Computed values

- TiGe7O16 [P2/m]: Boltzmann equation in the hybrid HSE06 ratio of the best direction's lattice thermal conductivity to the worst's at 300 K by the Boltzmann equation in HSE06 2.05, lattice thermal conductivity in HSE06 at 300 K in the worst direction 19.9 W/(m K), mean width of the phonons, as a share of their frequency, at 300 K by the Boltzmann equation in HSE06 1.21 %, mean lattice thermal conductivity at 300 K by the Boltzmann equation in HSE06 28.12 W/(m K)
- Ba3Fe3NbSi2O14 [P321]: Boltzmann equation in the hybrid HSE06 (remark: without scattering by spins) ratio of the best direction's lattice thermal conductivity to the worst's at 300 K by the Boltzmann equation in HSE06 1.60, lattice thermal conductivity in its worst direction at 300 K by the Boltzmann equation in HSE06 1.81 W/(m K), mean lattice thermal conductivity in HSE06 at 300 K 2.2 W/(m K)
- Be2PN3 [Cc]: Boltzmann equation in the hybrid HSE06 ratio of the best direction's lattice thermal conductivity to the worst's at 300 K by the Boltzmann equation in HSE06 1.38, lattice thermal conductivity in its worst direction at 300 K by the Boltzmann equation in HSE06 125.62 W/(m K), mean width of the phonons, as a share of their frequency, at 300 K by the Boltzmann equation in HSE06 0.16 %, mean lattice thermal conductivity at 300 K by the Boltzmann equation in HSE06 145.27 W/(m K), mean lattice thermal conductivity in HSE06 at 300 K in grains of 20 nm 22.7 W/(m K)
- MgNi3O4 [P4/mmm]: Boltzmann equation in the hybrid HSE06 (remark: without scattering by spins) ratio of the best direction's lattice thermal conductivity to the worst's at 300 K by the Boltzmann equation in HSE06 1.26, lattice thermal conductivity in HSE06 at 300 K in the worst direction 28.9 W/(m K), mean lattice thermal conductivity at 300 K by the Boltzmann equation in HSE06 33.90 W/(m K)
- NbMnLaSrO6 [Pc]: Boltzmann equation in the hybrid HSE06 (remark: without scattering by spins) ratio of the best direction's lattice thermal conductivity to the worst's at 300 K by the Boltzmann equation in HSE06 1.28, lattice thermal conductivity in its worst direction at 300 K by the Boltzmann equation in HSE06 2.24 W/(m K), mean lattice thermal conductivity in HSE06 at 300 K 2.6 W/(m K)
- MgZn4O5 [P3m1]: Boltzmann equation in the hybrid HSE06 ratio of the best direction's lattice thermal conductivity to the worst's at 300 K by the Boltzmann equation in HSE06 1.86, lattice thermal conductivity in HSE06 at 300 K in the worst direction 21.9 W/(m K), mean width of the phonons, as a share of their frequency, at 300 K by the Boltzmann equation in HSE06 0.88 %, mean lattice thermal conductivity at 300 K by the Boltzmann equation in HSE06 34.54 W/(m K)
- HfGd2O5 [Cmcm]: Boltzmann equation in the hybrid HSE06 (remark: without scattering by spins) ratio of the best direction's lattice thermal conductivity to the worst's at 300 K by the Boltzmann equation in HSE06 1.65, lattice thermal conductivity in its worst direction at 300 K by the Boltzmann equation in HSE06 7.15 W/(m K), mean lattice thermal conductivity in HSE06 at 300 K 9.7 W/(m K)
- CuCmO2 [R-3m], temperature: 300, grain: 50: Boltzmann equation in the hybrid HSE06 (remark: without scattering by spins) ratio of the best direction's lattice thermal conductivity to the worst's at 300 K by the Boltzmann equation in HSE06 1.10, mean lattice thermal conductivity in HSE06 at 300 K in grains of 50 nm 4.6 W/(m K)
- Ba2CuO3 [Immm]: Boltzmann equation in the hybrid HSE06 (remark: without scattering by spins) ratio of the best direction's lattice thermal conductivity to the worst's at 300 K by the Boltzmann equation in HSE06 1.26, lattice thermal conductivity in its worst direction at 300 K by the Boltzmann equation in HSE06 4.76 W/(m K), mean lattice thermal conductivity in HSE06 at 300 K 5.25 W/(m K)
- triclinic V2NiO6: Boltzmann equation in the hybrid HSE06 (remark: without scattering by spins) ratio of the best direction's lattice thermal conductivity to the worst's at 300 K by the Boltzmann equation in HSE06 1.70, lattice thermal conductivity in its worst direction at 300 K by the Boltzmann equation in HSE06 3.25 W/(m K), mean lattice thermal conductivity in HSE06 at 300 K 4.45 W/(m K)
- MnCoBi2O6 [C2/c]: Boltzmann equation in the hybrid HSE06 (remark: without scattering by spins) ratio of the best direction's lattice thermal conductivity to the worst's at 300 K by the Boltzmann equation in HSE06 1.18, lattice thermal conductivity in its worst direction at 300 K by the Boltzmann equation in HSE06 2.17 W/(m K), mean lattice thermal conductivity in HSE06 at 300 K 2.37 W/(m K)
- Cu3Ba2O5 [Cmmm]: Boltzmann equation in the hybrid HSE06 (remark: without scattering by spins) ratio of the best direction's lattice thermal conductivity to the worst's at 300 K by the Boltzmann equation in HSE06 2.14, lattice thermal conductivity in its worst direction at 300 K by the Boltzmann equation in HSE06 3.15 W/(m K), mean lattice thermal conductivity in HSE06 at 300 K 4.99 W/(m K)
- Mg5CuO6 [C2/m]: Boltzmann equation in the hybrid HSE06 (remark: without scattering by spins) ratio of the best direction's lattice thermal conductivity to the worst's at 300 K by the Boltzmann equation in HSE06 1.21, lattice thermal conductivity in its worst direction at 300 K by the Boltzmann equation in HSE06 12.12 W/(m K), mean lattice thermal conductivity at 300 K by the Boltzmann equation in HSE06 13.78 W/(m K), mean lattice thermal conductivity in HSE06 at 300 K in grains of 20 nm 5.6 W/(m K)
- BaSr3Ti4O12 [I4mm]: Boltzmann equation in the hybrid HSE06 ratio of the best direction's lattice thermal conductivity to the worst's at 300 K by the Boltzmann equation in HSE06 1.62, lattice thermal conductivity in its worst direction at 300 K by the Boltzmann equation in HSE06 2.96 W/(m K), mean width of the phonons, as a share of their frequency, at 300 K by the Boltzmann equation in HSE06 5.92 %, mean lattice thermal conductivity in HSE06 at 300 K 4.2 W/(m K)